First-principles data

## TaI3* on Si-terminated TaSi2(10-12)
r²SCAN+rVV10//rev-vdW-DF2 results
remark: the same calculation in rev-vdW-DF2 missed its lab check on binding energies; the surface itself rearranges
ΔG_ads (harmonic approximation, 200 °C, 10 Pa): -3.67 eV
ΔG_ads (harmonic approximation, 300 °C, 10 Pa): -3.36 eV
ΔG_ads (harmonic approximation, 400 °C, 10 Pa): -3.06 eV